DFT results

Rb2MgNpS4 (P2/m) by r2SCAN+rVV10 shifted to the HSE06 gap -> refractive index at 589 nm (at 34° from c) 2.13, refractive index at 589 nm (along b) 2.25, refractive index at 589 nm (at 17° from a) 2.31
Sc5Au4Sn (P4/mmm) by r2SCAN -> unscreened plasma energy of free electrons 4.32 eV, least unscreened plasma energy over polarisations 3.40 eV, lowest plasmon 12.49 eV, plasmonic quality −ε1/ε2 at 633 nm 0.25, sunlight absorbed by an opaque piece 43 %, daylight through a 10 nm film 41 %